Simulation summary

Compound  Symmetry  Case  Functional  Remark  Result
TiTaC2  R-3m  -  DFT (PBEsol)  -  density of states within about 0.2 eV of the Fermi energy 0.295 states/eV per atom; Fermi velocity averaged over the Fermi surface 6.799 10⁵ m/s
beta-MoB  Cmcm  (001) slab, t_film = 9.2 Å  PW91  -  density of states within about 0.2 eV of the Fermi energy 0.640 states/eV per atom
AgInSSe  R3m  (11-20) surface, 5.8 Å film  DFT (PBEsol)  -  density of states within about 0.2 eV of the Fermi energy 0.492 states/eV per atom
GaVC2  P3m1  -  DFT (PBE)  -  density of states within about 0.2 eV of the Fermi energy 0.284 states/eV per atom
Ni2GeSi  -  film with its surfaces parallel to the (001) planes, ≈12-Å-thick layer with the outermost Ge substituted by Hf, indices in the ordered crystal's lattice basis  DFT (PBE)  -  density of states within about 0.2 eV of the Fermi energy 0.535 states/eV per atom
PtNiGeSi  Pmn21  -  DFT (PBE)  -  density of states within about 0.2 eV of the Fermi energy 0.290 states/eV per atom
CeLaTeI2  R3m  sheet, 2 layers  PBE+D3(BJ)  -  density of states within about 0.2 eV of the Fermi energy 1.444 states/eV per atom; spin polarisation of the electronic states near the Fermi level 68.03 %; largest atomic spin magnetic moment 1.066 Bohr magnetons
bcc K  -  (110) slab, t_film = 3.7 Å  r2SCAN meta-GGA  -  density of states within about 0.2 eV of the Fermi energy 0.704 states/eV per atom
ZrTiGe2Si2  C2  (100) slab, t_film = 8.7 Å  r2SCAN meta-GGA  -  density of states within about 0.2 eV of the Fermi energy 0.443 states/eV per atom
1T-PtSe2  P-3m1  -  LDA (VWN)  -  density of states within about 0.2 eV of the Fermi energy 0.259 states/eV per atom
HfNbC2  R-3m  (11-20) slab, t_film = 8.0 Å  DFT (PBEsol)  -  density of states within about 0.2 eV of the Fermi energy 0.279 states/eV per atom
RuIr  -  film with its surfaces parallel to the (110) planes, ~8 Å thick ({100} of the parent cubic lattice), outermost Ir replaced by Ge  DFT (PBEsol)  -  density of states within about 0.2 eV of the Fermi energy 1.264 states/eV per atom
TiSi  Cmmm  (010) slab, t_film = 12.6 Å  r2SCAN+rVV10  -  density of states within about 0.2 eV of the Fermi energy 0.635 states/eV per atom
Hg  -  film with its surfaces parallel to the (101) planes, approximately 12 Å thick, with Zn on the outermost Hg sites  WC  -  density of states within about 0.2 eV of the Fermi energy 0.270 states/eV per atom
FeNiB2  Pmn2_1  -  DFT-LDA  doubtful  density of states within about 0.2 eV of the Fermi energy 0.376 states/eV per atom
FeMoSi2  P2_1  (001) slab, t_film = 14.0 Å  r2SCAN meta-GGA  -  density of states within about 0.2 eV of the Fermi energy 0.535 states/eV per atom; spin polarisation of the electronic states near the Fermi level -20.12 %; largest atomic spin magnetic moment 2.113 Bohr magnetons